Calculated properties

crystal; symmetry; system; functional; remark; result; experimental value
rhombohedral graphite (C); #166; under 1.5 GPa pressure; optB88-vdW; -; lowest Γ-point phonon frequency excluding acoustic modes (imaginary reported as negative) 854.7 cm⁻¹; -
tetragonal SrMg6Al2; #123; -; DFT (PBEsol); -; density of states N(E) averaged over approximately EF ± 0.2 eV 0.414 states/eV per atom; -
orthorhombic LaO2; #71; -; TASK; -; calculated Eg 4.39 eV; -
orthorhombic HfZr2CN2; #71; -; DFT (PBEsol); -; V/N 12.0 Å³ per atom; -
trigonal Ba2LaS3; #164; -; PET-OMat-S (machine-learned potential); -; lowest Γ-point phonon frequency excluding acoustic modes (imaginary reported as negative) 71.19 cm⁻¹; -
tetragonal MgAg2Sn; #123; -; r2SCAN meta-GGA; -; "a 4.284 Å; cell parameter along the c axis 4.222 Å; density 7.689 g cm⁻³; average nearest-neighbour interatomic distance 3.007 Å"; -
rhombohedral ZnGePAs; #160; under 2 GPa pressure; DFT-LDA; -; lowest Γ-point phonon frequency excluding acoustic modes (imaginary reported as negative) 64.41 cm⁻¹; -
H; Pa-3; at 1 GPa; rVV10; doubtful: two programs disagree under rVV10; calculated Eg 8.52 eV; H2 (solid, P63/mmc) at ambient pressure: optical gap = 11.1 eV (solid hydrogen, absorption edge, approximate)